Task: estimate the optB88-vdW result for Hf$_4$N$_4$At$_3$Br (Fmm2, orthorhombic) (remark: doubtful: it includes the strain energy of another functional's geometry).
Answer: ΔE$_f$ -1.78 eV atom⁻¹

Q: What does GGA-PBEsol give for AgNi$_2$Cr (P4/mmm, tetragonal)?
A: The ΔE$_f$ is 0.14 eV atom⁻¹.

Q: What does optB88-vdW give for In$_7$As$_2$Sb$_5$ (R3m, rhombohedral) (remark: doubtful: it includes the strain energy of another functional's geometry)?
A: The ΔE$_f$ is -0.10 eV atom⁻¹.

Q: What does PET-OMat-S (machine-learned potential) give for AlCoHf$_4$ (I422, tetragonal)?
A: The ΔE$_f$ is -0.19 eV atom⁻¹.

Q: What does GGA-PBEsol give for HgNa$_2$Te$_2$ (I4/mmm, tetragonal)?
A: The ΔE$_f$ is -0.53 eV atom⁻¹.

Q: What does MACE-MPA-0 (machine-learned potential) give for Al3BN4 (R3m)?
A: The ΔE$_f$ is -1.14 eV atom⁻¹.

Task: estimate the r²SCAN+SOC result for AlZrHf$_2$C$_4$ (Pmmm, orthorhombic).
Answer: ΔE$_f$ -0.62 eV atom⁻¹

Q: What does r2SCAN meta-GGA give for CaAgI2Br (C2)?
A: The ΔE$_f$ is -1.41 eV atom⁻¹.

Task: estimate the WC result for BaSrSn2Te4 (P2/m) (remark: doubtful: it includes the strain energy of another functional's geometry).
Answer: ΔE$_f$ -0.96 eV atom⁻¹

Task: estimate the HSE06 hybrid DFT result for Ni$_2$PtSi$_2$ (P4/mbm, tetragonal) (remark: doubtful: it includes the strain energy of another functional's geometry).
Answer: ΔE$_f$ -0.62 eV atom⁻¹

Q: What does GGA-PBEsol give for InSiP (R3m)?
A: The ΔE$_f$ is -0.08 eV atom⁻¹.

Task: estimate the PET-OMAD-S (machine-learned potential) result for AgCdI3 (C2/m).
Answer: ΔE$_f$ -0.53 eV atom⁻¹

Task: estimate the MACE-MPA-0 (machine-learned potential) result for W$_3$N$_2$ (R$\bar{3}$c, rhombohedral) (remark: doubtful: it relaxed to a cell whose proportions differ from the given one's by over 8%).
Answer: ΔE$_f$ -0.16 eV atom⁻¹

Q: What does GGA-PBEsol give for In3Ga2AsSb4 (Imm2)?
A: The ΔE$_f$ is -0.10 eV atom⁻¹.

Task: estimate the GGA-PBEsol result for MnCa$_3$C$_4$ (C2/m, monoclinic).
Answer: ΔE$_f$ 0.03 eV atom⁻¹

Q: What does vdW-DF2 give for CoMn$_2$CrTa$_2$ (C2/m, monoclinic)?
A: The ΔE$_f$ is -0.20 eV atom⁻¹.

Task: estimate the PBEsol+SOC result for AlGa$_2$InAs$_4$ (P3m1, trigonal) (remark: doubtful: it includes the strain energy of another functional's geometry).
Answer: ΔE$_f$ -0.29 eV atom⁻¹

Task: estimate the PET-OMAD-S (machine-learned potential) result for Li3TaSe3S (Cm).
Answer: ΔE$_f$ -1.01 eV atom⁻¹

Q: What does HSE06 hybrid DFT give for Ca2Mg2AsS2Cl (Imm2)?
A: The ΔE$_f$ is -1.65 eV atom⁻¹.

Q: What does r²SCAN+rVV10 give for MnCaSiCO$_6$ (R3, rhombohedral)?
A: The ΔE$_f$ is -2.37 eV atom⁻¹.

Q: What does r2SCAN meta-GGA give for MgGeZn$_2$S$_2$O$_2$ (Pmm2, orthorhombic)?
A: The ΔE$_f$ is -1.21 eV atom⁻¹.

Q: What does HSE06 hybrid DFT give for VTa$_3$Hf$_2$C$_6$ (P3m1, trigonal)?
A: The ΔE$_f$ is -0.81 eV atom⁻¹.

Q: What does r2SCAN meta-GGA give for LiNaK$_2$S$_2$ (P$\bar{4}$m2, tetragonal)?
A: The ΔE$_f$ is -1.34 eV atom⁻¹.

Q: What does r²SCAN+SOC give for La$_6$As$_3$PSe$_2$ (C2, monoclinic)?
A: The ΔE$_f$ is -2.04 eV atom⁻¹.

Task: estimate the rev-vdW-DF2 result for gallium tantalate (GaTaO$_4$) (Pnc2, orthorhombic) (remark: doubtful: it includes the strain energy of another functional's geometry).
Answer: ΔE$_f$ -2.60 eV atom⁻¹

Task: estimate the PET-OMat-S (machine-learned potential) result for AlIn$_2$NSb$_2$ (P3m1, trigonal).
Answer: ΔE$_f$ 0.06 eV atom⁻¹

Q: What does HSE06 hybrid DFT give for PbSn$_2$Si (P$\bar{6}$m2, hexagonal)?
A: The ΔE$_f$ is 0.23 eV atom⁻¹.

Q: What does PET-OMAD-S (machine-learned potential) give for CuAuBa$_2$ (R3m, rhombohedral)?
A: The ΔE$_f$ is -0.29 eV atom⁻¹.

In experiments on CoAs (Pnma), the formation enthalpy is -40.6 kJ/mol (298.15 K).
Task: estimate the optB88-vdW result for CoAs (Pnma).
Answer: ΔE$_f$ -0.16 eV atom⁻¹

Task: estimate the GGA-PBEsol result for HfSnS4 (C2/m) (remark: doubtful: it includes the strain energy of another functional's geometry).
Answer: ΔE$_f$ -0.96 eV atom⁻¹

Q: What does DFT-LDA give for TiMnAlGa (I4/mmm) (remark: doubtful: it includes the strain energy of another functional's geometry)?
A: The ΔE$_f$ is -0.33 eV atom⁻¹.

Q: What does AM05 give for HfMgB4 (P6/mmm) (1 + 1 superlattice)?
A: The ΔE$_f$ is -0.58 eV atom⁻¹.